Simulation summary

compound & space group & case & theory & remark & result \\
\hline
Ir2InO6 & P-31m & (11-20)-oriented surface, slab thickness = 10.2 Å & r²SCAN & doubtful: the cells may differ in a second way, such as a distortion that only some of them made, so their differences needn't come from the stated change & density of states within about 0.2 eV of the Fermi level 0.314 states/eV per atom; spin polarisation near the Fermi level 32.08 %; largest spin moment on one atom 0.476 μB \\
LaYNiCu & F-43m & (110)-oriented surface, slab thickness = 9.8 Å & GGA-PBEsol & - & density of states within about 0.2 eV of the Fermi level 0.875 states/eV per atom \\
Ti3RhZn2 & P4mm & (110)-oriented surface, slab thickness = 6.6 Å & r²SCAN & - & density of states within about 0.2 eV of the Fermi level 1.095 states/eV per atom \\
IrRhCoAl3 & P4mm & - & HSE & - & density of states within about 0.2 eV of the Fermi level 0.209 states/eV per atom; spin polarisation near the Fermi level 33.27 %; largest spin moment on one atom 1.261 μB \\